Calculated properties

formula & space group & system & functional & result \\
\hline
monoclinic HfZr$_{2}$TiO$_{8}$ & Cm & +0.75% uniaxial deformation along [100] & PET-OMat-S+D3(BJ) (machine-learned potential) & energy relative to the unstrained cell 0.225 meV/atom; uniaxial stress, positive in tension 0.743 GPa \\
Pb4SnSe5 & I4/mmm & +2.4% biaxial strain in the (001) plane, other dimensions held & SevenNet-l3i5 (machine-learned potential) & energy relative to the unstrained cell 11.77 meV/atom; mean in-plane stress, positive in tension 2.475 GPa \\
tetragonal Mo$_{4}$FeCoB$_{4}$ & P4/m & +2% (110) biaxial strain, out-of-plane dimension fixed & MACE-MPA-0 (machine-learned potential) & energy relative to the unstrained cell 18.66 meV/atom; mean in-plane stress, positive in tension 13.55 GPa \\
monoclinic In$_{3}$GaP$_{2}$As$_{2}$ & Cm & uniaxial [010] strain of +1%, laterally clamped & MACE-MPA-0 (machine-learned potential) & energy relative to the unstrained cell 0.854 meV/atom; uniaxial stress, positive in tension 1.020 GPa \\
Ta2Nb4CN2 & C2 & +1% uniaxial strain along [001] & PET-OMat-S (machine-learned potential) & energy relative to the unstrained cell 1.078 meV/atom; uniaxial stress, positive in tension 2.497 GPa \\
monoclinic Bi$_{2}$Sb$_{2}$S$_{3}$Te$_{3}$ & Cm & -0.75% uniaxial deformation along [010] & PBE+D3(BJ) & energy relative to the unstrained cell 0.318 meV/atom; uniaxial stress, positive in tension -0.463 GPa \\
tetragonal Pb$_{2}$SeS & P4/mmm & +0.8% uniaxial deformation along [001] & GGA-PBE & energy relative to the unstrained cell 0.612 meV/atom; uniaxial stress, positive in tension 0.882 GPa \\
wurtzite gallium mononitride & P6$_{3}$mc & -0.75% biaxial strain parallel to (0001) & GGA-PBEsol & energy relative to the unstrained cell 1.822 meV/atom; mean in-plane stress, positive in tension -3.318 GPa \\
zinc blende copper monochloride & F-43m & +2% uniaxial deformation along [001] & PBE+D4 & energy relative to the unstrained cell 0.310 meV/atom; uniaxial stress, positive in tension 0.250 GPa \\
Cu2O & Pn-3m & -3% uniaxial strain along [111] & PBE+D3 & energy relative to the unstrained cell 0.351 meV/atom; uniaxial stress, positive in tension -0.249 GPa \\
trigonal Pb$_{2}$SiGeN$_{4}$ & P3m1 & -1% biaxial strain parallel to (0001) & PET-OMat-S+D3(BJ) (machine-learned potential) & energy relative to the unstrained cell 3.026 meV/atom; mean in-plane stress, positive in tension -3.174 GPa \\
rhombohedral IrCo$_{3}$Si$_{4}$ & R3 & +3% shear deformation between [0001] and [1-100] & MACE-MPA-0 (machine-learned potential) & energy relative to the unstrained cell 3.785 meV/atom; shear stress 3.539 GPa \\
SnPtTe4 & - & sheet, +1.2% biaxial strain in its plane & RPBE & energy relative to the unstrained cell 2.779 meV/atom; mean in-plane stress, positive in tension 0.734 N/m \\
YScO3 & P63/mmc & -0.8% uniaxial strain along [1-100] & MACE-MPA-0 (machine-learned potential) & energy relative to the unstrained cell 0.411 meV/atom; uniaxial stress, positive in tension -1.182 GPa \\
monoclinic Ni$_{5}$Au$_{2}$ & C2/m & -3% biaxial strain parallel to (001) & MACE-MPA-0 (machine-learned potential) & energy relative to the unstrained cell 17.17 meV/atom; mean in-plane stress, positive in tension -7.241 GPa \\
Al2NP & R3m & -1% uniaxial strain along [1-100] & PBE+D3 & energy relative to the unstrained cell 0.653 meV/atom; uniaxial stress, positive in tension -1.535 GPa \\
trigonal LiBSe$_{2}$ & P3m1 & +3% (0001) biaxial strain, out-of-plane dimension fixed & revPBE+D3(BJ) & energy relative to the unstrained cell 14.75 meV/atom; mean in-plane stress, positive in tension 4.196 GPa \\
orthorhombic Ga$_{6}$NP$_{5}$ & C222 & +1.2% biaxial strain parallel to (001) & PET-OMat-S (machine-learned potential) & energy relative to the unstrained cell 2.294 meV/atom; mean in-plane stress, positive in tension 1.604 GPa \\
spinel AgIn$_{5}$S$_{8}$ & - & +2% (001) biaxial strain, out-of-plane dimension fixed & GGA-PBEsol & energy relative to the unstrained cell 7.655 meV/atom; mean in-plane stress, positive in tension 2.731 GPa \\
rhombohedral Zr$_{4}$HfO$_{10}$ & R-3m & +2% biaxial strain parallel to (0001) & PET-OMAD-S (machine-learned potential) & energy relative to the unstrained cell 7.919 meV/atom; mean in-plane stress, positive in tension 5.705 GPa \\
orthorhombic zinc germanium dinitride & - & -1.2% biaxial strain parallel to (010) & SevenNet-0 (machine-learned potential) & energy relative to the unstrained cell 3.108 meV/atom; mean in-plane stress, positive in tension -3.536 GPa \\
GeCrTe$_{3}$ & - & two-dimensional (2D) nanosheet, strained +0.8% along both in-plane axes & MACE-MPA-0+D3(BJ) (machine-learned potential) & energy relative to the unstrained cell 1.154 meV/atom; mean in-plane stress, positive in tension 0.559 N/m \\
Pb6Sn2Se3Te5 & Amm2 & +1% biaxial strain in the (001) plane & PET-OMat-S (machine-learned potential) & energy relative to the unstrained cell 2.146 meV/atom; mean in-plane stress, positive in tension 0.981 GPa \\
alpha-caesium lead bromide & - & +1.8% shear deformation between [001] and [110] & CHGNet 0.3.0 (machine-learned potential) & energy relative to the unstrained cell 0.074 meV/atom; shear stress 0.029 GPa \\